formula, functional, remark, static dielectric constant
non-crystalline 46Sc2O3-33Al2O3-21La2O3 (mol%), r2SCAN meta-GGA, a learned potential made the glass, 18.1